DFT results

r2SCAN meta-GGA predicts that the CsVCl6(010) surface in C2/m, #12 (17.2 Å thick layer) has a surface energy of 0.06 J m⁻².

DFT (PBEsol) predicts that the Cd2SnGeP4(100) surface in I-4, #82 (14.5 Å thick layer) has a surface energy of 0.73 J m⁻².

DFT-LDA gives the LaAg3Al(100) surface in I4mm, #107 (4.3 Å thick layer) (remark: doubtful: it includes the strain energy of another functional's geometry) a surface energy of 1.15 J m⁻².

MACE-MPA-0 (machine-learned potential) predicts that the MgCd3Se3Te(11-20) surface in P3m1, #156 (8.7 Å thick layer) has a surface energy of 0.22 J m⁻².

HSE06 hybrid DFT gives the (11-20) surface of RbScHgBr6 in P312 (7.1 Å film) a surface energy of 0.05 J m⁻².

r2SCAN+rVV10 predicts that the α-PbO2(010) surface (11.9 Å thick layer) has a surface energy of 1.26 J m⁻².

HSE06 hybrid DFT predicts that the TaNbW2(110) surface in Fm-3m, #225 (11.3 Å thick layer) (remark: doubtful: it includes the strain energy of another functional's geometry) has a surface energy of 3.11 J m⁻².

r2SCAN meta-GGA gives the Y2Ge3(001) surface in Immm, #71 (4.2 Å thick layer) a surface energy of 1.80 J m⁻².

DFT (PBEsol) gives the Ga4AlAs5(100) surface in Imm2, #44 (8.1 Å thick layer) a surface energy of 0.72 J m⁻².

r2SCAN meta-GGA predicts that the MnIr2Ni6(010) surface in P-1, #2 (8.5 Å thick layer) (remark: not the ground state) has a surface energy of 2.61 J m⁻².

HSE06 hybrid DFT predicts that the AuSnAs(11-20) surface in P3m1, #156 (5.9 Å thick layer) (remark: doubtful: it includes the strain energy of another functional's geometry) has a surface energy of 0.47 J m⁻².

HSE06 hybrid DFT predicts that the Co2Pd2Ni5(100) surface in C2/m, #12 (15.4 Å thick layer) (remark: doubtful: it includes the strain energy of another functional's geometry) has a surface energy of 1.60 J m⁻².

r2SCAN+SOC predicts that the Ba3Sr(001) surface in Cmcm, #63 (3.4 Å thick layer) (remark: doubtful: it includes the strain energy of another functional's geometry) has a surface energy of 0.38 J m⁻².

r2SCAN meta-GGA predicts that the (100) surface of Y3PSb2 in I4/mmm (10.5 Å film) has a surface energy of 1.19 J m⁻².

r2SCAN meta-GGA gives the ScTi2Sb(001) surface in Cmcm, #63 (8.0 Å thick layer) a surface energy of 1.72 J m⁻².

HSE06 hybrid DFT gives the (001) surface of Ti5Mo in P-1 (6.6 Å film) (remark: doubtful: it includes the strain energy of another functional's geometry) a surface energy of 2.11 J m⁻².